Computed values

Formula & Symmetry & Case & Functional & Remark & Result \\
\hline
(La, Ta)-codoped t-Hf$_{0.5}$Zr$_{0.5}$O$_2$ (P42/nmc) with dopants on 12.5% and 12.5% of cation sites, respectively & - & stress-free, one quasi-random Hf12Zr12La4Ta4O64 cell & r2SCAN+rVV10 & the tetragonal cell is distorted, and is tetragonal only on average & volume per cation site 34.74 Å³ \\
4H-SiC & - & Co interstitial, net spin 1 μB at charge 0 and 0 μB at charge -1 & DD-r2SCAN & one charge is never the lowest (negative U); such barriers missed their lab check, and real ones can be far lower & classical capture barrier from the configuration-coordinate curves (electron capture at charge 0) 0.91 eV; Marcus capture barrier (electron capture at charge 0) 0.70 eV; Marcus capture barrier (hole capture at charge -1) 2.35 eV \\
Ir_4 cluster on monolayer WS$_2$ & - & lowest heaped or upright form & r2SCAN+rVV10 & - & shortest Ir-Ir distance within the cluster 2.43 Å; shortest distance to a surface S atom 2.21 Å; net Bader charge on the cluster 0.31 e; net Hirshfeld spin moment on the cluster 0.0 μB; adhesion energy against the free cluster frozen in this shape (positive if bound) 5.20 eV \\
Sr$_2$Au$_6$Zn$_3$ & R-3c & r2SCAN structure & r²SCAN & - & ballistic conductance per area (across the (0001) plane) 0.442 ×10¹⁵ S/m²; ballistic conductance per area (across the (10-10) plane) 0.414 ×10¹⁵ S/m²; ballistic conductance per area (across the (11-20) plane) 0.411 ×10¹⁵ S/m²; ballistic conductance per area (across the (10-11) plane) 0.418 ×10¹⁵ S/m² \\
monoclinic HfO$_2$ & P2$_1$/c & substitutional Mn on the Hf site, charge +2, spin 5/2, about C1 symmetry, nucleus: O with 3 Hf at 2.14 to 2.20 Å, 2.92 Å from the atom with the most spin & HSE & - & isotropic ¹⁷O hyperfine coupling a -9.92 MHz; axial ¹⁷O hyperfine coupling b (A∥ = a + 2b) -24.0 MHz; quadrupole coupling eQVzz/h of ¹⁷O -12.6 MHz; field-gradient asymmetry η 0.03; net spin on the atom (in its Voronoi cell) 0.767 electrons; net s spin on the atom (in its PAW sphere) 0.012 electrons \\
beta-Ga$_2$O$_3$ & C2/m & substitutional Ag on the Ga site, on the Ga site with 6 O neighbours at a mean 2.00 Å, net spin 1 μB at charge +1 and 2 μB at charge 0 & DD-r2SCAN + one-dimensional multiphonon theory with HSE06 coupling & the host also self-traps holes; from an extrapolated curve; such values missed their lab check badly, and real capture can be far faster & direct multiphonon capture cross-section at 300 K (hole capture at charge 0) 9.2e-16 cm² \\
gas-phase reaction HN(CH3)2 + SiF(OSiH3)3 → HF + Si(OSiH3)3(N(CH3)2) & - & second reactant: a molecular model of a fluoride; surface modeled: silica & ωB97X-D3(BJ) & - & activation entropy at 298 K and 1 bar (from separated reactants, singlet path) -206.1 J/(mol K); zero-point contribution to the activation enthalpy (from separated reactants, singlet path) 6.2 kJ/mol \\
amorphous SiO$_2$ with a surface OH density of 4.1 nm⁻² & - & F atom (bonded to Si of the surface; accepting an H bond from O) of reacted XeF2 (split into FXe (on O) and F (on Si)), coverage 0.69 per nm² & r2SCAN ΔSCF on r2SCAN+rVV10 geometries & not checked against measurements; one small patch, and a learned potential made the glass; the surface is metastable, as it has a lower form; other products may be lower & core-level F 1s binding-energy shift (relative to F bonded to Xe in gaseous XeF2) 1.72 eV; initial-state part of the F 1s shift (relative to F bonded to Xe in gaseous XeF2) 1.38 eV; final-state (screening) part of the F 1s shift (relative to F bonded to Xe in gaseous XeF2) 0.34 eV \\